Calculated properties

Within HSE06, Al_Hf in ordered Hf₀.₅Zr₀.₅O₂ [P1̄] (ordered alloy) (remark: the host's gap may be too narrow; not checked against measurements) is found to have a (+1/-1) level relative to the valence band maximum of 1.26 eV and a (+1/-1) level's depth below the conduction band minimum of 4.19 eV. Within G₀W₀@r²SCAN + r²SCAN relaxation energies, interstitial W in BN [F-43m] (remark: a lower state may be missing; not converged with the cell's size; spin-orbit coupling matters here, and is left out; less sure for a partly filled d or f shell; a charge may not be stable; the host's gap may be too narrow; not checked against measurements) is found to have a (0/-2) level relative to the valence band maximum of 5.97 eV.